DFT-r2SCAN run on PtCoFe4Si2 (P-4m2, no. 115) finished: density of states at the Fermi level with spin-orbit coupling = 0.24 per eV per atom, cohesive energy E_c including the spin-orbit interaction = 5.01 eV per atom
DFT-r2SCAN run on AmNaCs2F6 (Fm-3m, no. 225) finished: E_above_hull = 13 meV/atom, cohesive energy (E_coh) = 4.37 eV per atom, mass density = 5.56 g/cc, ΔE_f with SOC = -3.387 eV per atom
r²SCAN+rVV10 run on Cs2Np2PuTe6 (C2/m) finished: mean Bader basin volume V_Bader of Cs = 40.7 Å^3, mean Bader basin volume V_Bader of Np = 23.6 Å^3, mean Bader basin volume V_Bader of Pu = 22.6 Å^3, mean Bader basin volume V_Bader of Te = 49.0 Å^3
r²SCAN+U run on NiBi2TeO8 (Cmmm, no. 65) finished: average net Bader charge per Bi atom = 2.31 e, average net Bader charge per Ni atom = 1.39 e, average net Bader charge per Te atom = 3.37 e, average net Bader charge per O atom = -1.17 e
r²SCAN+rVV10 run on chalcopyrite ZnGeSb2 (I-42d) finished: average net Bader charge per Zn atom = 0.30 e, average net Bader charge per Ge atom = -0.01 e, average net Bader charge per Sb atom = -0.15 e
DFT-r2SCAN run on Ga4Pt3RuLa2 (P-4m2, no. 115) finished: ω_p = 3.81 eV, rms electron group velocity at E_F = 4.70 ×10⁵ m/s, product of electrical resistivity ρ and carrier mean free path λ = 17.1 ×10⁻¹⁶ Ω m², minimum plasma frequency = 2.78 eV, Drude plasma energy (maximum over directions) = 4.23 eV, ρλ along the most favorable axis = 13.7 ×10⁻¹⁶ Ω m²
DFT-r2SCAN run on Al3Mg2Ge (R-3m, no. 166) finished: optical dielectric constant (real part, 633 nm) = -31, imaginary part of the dielectric function at 633 nm = 33
r²SCAN+rVV10 run on C28H30N4O2S2 (P-1, no. 2) finished: average electron effective mass = 2.10 m0
DFT-r2SCAN run on AlMn3 (Pmmm, no. 47) finished: imaginary part of the interband dielectric function at 3 eV = 16, imaginary part of the interband dielectric function at 5 eV = 7.3
DFT-r2SCAN run on Sn5GaCo3 (C2/m, no. 12) finished: gallium electric field gradient (V_zz) = -16.2 ×10²¹ V/m², (V_xx − V_yy)/V_zz at the Ga site = 0.87, size of the Ga NMR quadrupolar coupling C_Q = 67.1 MHz, highest Ga NQR frequency = 37.5 MHz
r²SCAN shifted to the HSE06 gap run on monazite-type CaSeO4 finished: refractive index extrapolated to infinite wavelength = 1.75, ε_∞ = 3.06, n at 589 nm = 1.77, static electronic birefringence = 0.061, refractive-index anisotropy at 589 nm = 0.064, Abbe number = 55
DFT-HSE06 run on RbGeVI6 (P312) finished: calculated min. direct gap = 1.37 eV, calculated E_g (with SOC) = 1.23 eV
DFT-r2SCAN run on MoWNb (C2/m, no. 12) finished: absorption cross section per unit volume of a small sphere in water from 400 to 700 nm = 11 μm²/μm³, absorption cross section per unit volume of a small sphere in water from 700 to 1350 nm = 3.9 μm²/μm³
r²SCAN+rVV10 run on Th3GeSe2 (Immm) finished: first-neighbor distance r(Th–Ge) = 2.95 Å, first-neighbor distance r(Th–Se) = 2.98 Å
DFT-r2SCAN run on Sn5Rh3Ba2 (Ibam, no. 72) finished: average net Bader charge per Ba atom = 1.22 e, average net Bader charge per Rh atom = -0.89 e, average net Bader charge per Sn atom = 0.05 e
DFT-r2SCAN run on Ni2PtGe (Cmcm) finished: optical dielectric constant (real part, 633 nm) = -4.5, imaginary part of the dielectric function at 633 nm = 19
DFT-r2SCAN run on HgZnS2 (Pmc21) finished: shear modulus = 22.9 GPa, tensile modulus = 61.7 GPa, lateral contraction ratio ν = 0.35, mass density = 6.08 g/cc, hydrostatic bulk modulus = 66.8 GPa, elastic anisotropy index Aᵁ = 0.28
DFT-r2SCAN run on Rb3LiCd2H8 (P-3m1) finished: calculated energy band gap = 4.17 eV
DFT-r2SCAN run on Zn4Mg2Sr3 (C2/m, no. 12) finished: nearest-neighbour spacing d(Zn–Zn) = 2.68 Å, first-neighbor distance r(Mg–Zn) = 2.86 Å, first-neighbor distance r(Sr–Zn) = 3.09 Å
DFT-r2SCAN run on LaPd6Al4 (P-6m2) finished: lightness (L*) = 76, CIE 1976 a* coordinate = 1, b* (CIELAB color) = -1, CIE 1976 a,b chroma = 1
r²SCAN+U run on RhPtNiO6 (P-31c, no. 163) finished: number of electrons in occupied 2p states per O atom = 4.8, normalized first moment of the occupied O 2p projected density of states about E_F = -3.92 eV
DFT-r2SCAN run on Pb2Cd2KCs3 (Pm, no. 6) finished: valence-band separation E_v1 − E_v2 = 0.13 eV
DFT-r2SCAN run on orthorhombic CoTe2 finished: optical dielectric constant (real part, 633 nm) = 7.5, imaginary part of the dielectric function at 633 nm = 18
r²SCAN shifted to the HSE06 gap run on AuKO2 (Cmcm, no. 63) finished: refractive index n_a at 589 nm = 1.64, n (E ∥ b, λ = 589 nm) = 2.00, n (E ∥ c, λ = 589 nm) = 2.18
DFT-r2SCAN run on Y4PdIn3 (P4/mmm) finished: ω_p = 3.73 eV, rms electron group velocity at E_F = 5.24 ×10⁵ m/s, product of electrical resistivity ρ and carrier mean free path λ = 19.8 ×10⁻¹⁶ Ω m², minimum plasma frequency = 2.90 eV, Drude plasma energy (maximum over directions) = 4.08 eV, ρλ along the most favorable axis = 17.0 ×10⁻¹⁶ Ω m²
DFT-r2SCAN run on Ni2LaSi3 (I4/mmm, no. 139) finished: unscreened Drude plasma frequency ħω_p = 4.01 eV, lowest principal unscreened plasma frequency = 2.36 eV, ħω of the lowest plasmon = 15.50 eV, solar absorptance at zero transmittance = 46 %, VLT (10 nm film) = 34 %, width of the hyperbolic region = 0.00 eV
DFT-r2SCAN run on Ir4CaB4 (P4_2/n, no. 86) finished: R(450 nm) = 44 %, R(550 nm) = 46 %, R(633 nm) = 44 %, R(650 nm) = 44 %
DFT-r2SCAN run on TlLa(CO3)2 (C2/c) finished: thallium electric field gradient (V_zz) = -5.05 ×10²¹ V/m², (V_xx − V_yy)/V_zz at the Tl site = 0.43, lanthanum electric field gradient (V_zz) = -5.43 ×10²¹ V/m², (V_xx − V_yy)/V_zz at the La site = 0.98, size of the La NMR quadrupolar coupling C_Q = 27.0 MHz, highest La NQR frequency = 5.20 MHz
r²SCAN+rVV10 run on C15H16INO (P-1, no. 2) finished: formation enthalpy = -0.09 eV per atom
DFT-r2SCAN run on AlIr7 (Fm-3m, no. 225) finished: number of electrons in occupied 5d states per Ir atom = 7.9, normalized first moment of the occupied Ir 5d projected density of states about E_F = -3.71 eV, number of electrons in occupied 3p states per Al atom = 2.3, normalized first moment of the occupied Al 3p projected density of states about E_F = -5.10 eV
DFT-r2SCAN run on Mo2Cs3O8H (C2/m, no. 12) finished: m_h* (11° from c*) = 6.8 m0, m_h* (∥ b) = 13 m0, hole mass 11° off the a-axis = 18 m0
DFT-r2SCAN run on V3CoS8 (P6_3mc, no. 186) finished: m(V) = 0.82 μB